| Compound | Symmetry | Case | Theory | Surface formation energy [J/m²] |
|---|---|---|---|---|
| Fe₃Al₂Si₄ | Cmcm | (131) surface, without spin polarization | r2SCAN | 2.14 |